DFT results

r2SCAN run on Cr3B2 [P4/mbm], (100)-oriented surface, B termination above Cr finished: E_vac − EF = 4.83 eV
r2SCAN run on BaPt2S3 [P41212], (001)-oriented surface, BaS2 (out of BaS3) termination above 2 Pt finished: E_vac − EF = 3.46 eV
r2SCAN run on ordered NiGe0.5Si0.5 [P21/m], (001)-oriented surface, Ge termination above Ni finished: E_vac − EF = 4.53 eV
r2SCAN run on MgPd4Au3 [I4/mmm], (101) surface, ending in half a plane of Au over Pd and Mg finished: E_vac − EF = 4.70 eV